Calculated properties

Sc2ZrAs2S2 (Pmmm); PBEsol; mean density of states in a window of roughly ±0.4 eV centred on EF 0.357 states/eV per atom
Y2MnNiCo2 (Pmma), superlattice with a 1 + 1 repeat; RPBE; net spin moment 0.49 μB/atom
M'-YTaO4 (P2/c); RPBE; mh* (harmonic average over directions) 1.944 m_0
GeBiSbSe4, sheet, two layers, turned 180°, Se over Bi; rSCAN; mean density of states in a window of roughly ±0.2 eV centred on EF 0.048 states/eV per atom
ordered CoNiSi1.5Ge0.5 (Pm), superlattice with a 1 + 1 repeat; GFN1-xTB (tight binding); bulk modulus K 125 GPa
TaNbCN (P321), 1 + 1 superlattice; r2SCAN+rVV10; calculated bandgap 0.00 eV
MnNi3Al2Zn2 (P4mm), superlattice with a 2 + 2 repeat; MACE-MPA-0 (machine-learned potential); Debye temperature from elastic constants 401.0 K
W2S3Se (P3m1); PBE+D3(BJ); effective mass of electrons 0.49 m_0
InGaB2P2Sb2 (P3m1), 2 + 2 superlattice; PET-MAD-S 1.6 (machine-learned potential); volume per atom 20.4 Å³/atom
PtS2, 2D slab, 2L, θ = 180°, S aligned over a deeper S atom; HSE06@PBE; calculated lowest direct band-gap energy E_dir 2.153 eV
BiSbSe3, 2D slab, bilayer, parallel stacking, Se over Sb; PBEsol+D3; adhesion energy between the two layers 0.411 J m⁻²
Cs2SnPbCl6 (P4/mmm), superlattice with a 1 + 1 repeat; LDA; effective mass of electrons 0.18 m_0
RuPtNi2Si4 (Pm), superlattice with a 1 + 1 repeat; PET-OMat-S (machine-learned potential); ΔEf -0.55 eV per atom
YAlO3 (R-3c); BLYP; ΔEf -3.50 eV per atom; vs measured: YAlO3 (perovskite, Pnma): formation enthalpy = -1813.4 kJ/mol (298 K)
SnSe2, 2D slab; rev-vdW-DF2; calculated lowest direct band-gap energy E_dir 1.044 eV
ordered In0.25Ga0.25Al0.5P (Pm), superlattice with a 1 + 1 repeat; PBEsol; average nearest-neighbor distance around Ga (CN = 4) 2.388 angstrom; average nearest-neighbor distance around In (CN = 4) 2.508 angstrom